First-principles data

HSEsol gives SnBaP2O8 (space group No. 12) a computed widest gap in the density of states around EF of 5.862 eV and a computed HOMO-LUMO gap of 5.862 eV. In experiments on it, the optical gap is 3.65 eV (UV absorption edge, UV-Vis absorption). r²SCAN predicts that Fe substituting for Ga (site 1 of 2) in GaAlN2 (space group P3m1) (1 in 8) has a computed widest gap in the density of states around EF of 1.559 eV and a computed HOMO-LUMO gap of 1.559 eV. PBE gives the (11-20) surface of TaNbN2 (space group P-6m2) (7.4 Å film) (remark: doubtful: it includes the strain energy of another functional's geometry) an E_surf of 2.6 J m-2. LDA gives substitutional Au on the Cu site (Au_Cu) in OsCuO3 (space group No. 167) (1 in 8) (remark: doubtful: it includes the strain energy of another functional's geometry) a ΔE_sub of 2.6 eV. PBEsol gives the (110) facet of MoGeSi (space group No. 107) (9.2 Å film) an electron work function of 4.3 eV. vdW-DF2 gives the (11-20) facet of YLa (space group No. 156) (7.4 Å film) an electron work function of 2.2 eV. PBEsol predicts that Co substituting for Cu in Cu (space group Fm-3m) (1 in 27) has a unit cell dimension a of 3.567 Å, a ⟨d⟩ from the doped site to its 12 NNs of 2.510 Å and a ΔV/V (per-atom volumes) of -0.326 %. PBEsol predicts that a film with its surfaces parallel to the (001) planes of Co2Rh (about 12 Å thick ({110} on the underlying cubic axes), with Ru for the outermost Co) has a total magnetic moment per atom of 0.8 μB/atom. MACE-MPA-0 (machine-learned potential) predicts that ordered ZnS0.625Se0.375 (space group No. 156) has an incompressibility of 64 GPa. MACE-MPA-0 (machine-learned potential) gives a neutral Sn-on-Ge antisite defect (Sn_Ge) (site 2 of 4) in ordered Sn0.2Ge0.8Se0.2Te0.8 (space group No. 8) (30-atom cell, from the pure elements) (remark: doubtful: it includes the strain energy of another functional's geometry) a defect formation enthalpy ΔHf of -0.2 eV. LDA (VWN) predicts that a sheet of GeBi2Se4 (space group R3m) (1 layer) has a computed band gap of 0.0 eV. PET-OMat-S (machine-learned potential) predicts that a neutral N monovacancy (V_N) (site 8 of 8) in GeSi2N4 (space group No. 6) (28-atom cell, from the pure elements) has a defect formation enthalpy ΔHf of 5.0 eV. r²SCAN gives ordered AlAs0.25P0.75 (space group No. 215) an electron effective mass of 0.30 m₀. HSE06 predicts that HfGeSi2O8 (space group I-4m2) has a computed band gap of 3.3 eV. r²SCAN gives SiGe4C (space group No. 8) a computed band gap of 0.0 eV. PBEsol predicts that In2Cu (space group No. 12) has a unit cell dimension a of 5.744 Å, a unit-cell edge length b of 3.256 Å, a lattice parameter c of 6.362 Å, a volumetric mass density of 8.184 g/cc, a mean nearest-neighbour distance of 2.687 Å and a lattice angle β of the conventional cell of 90.08 degrees.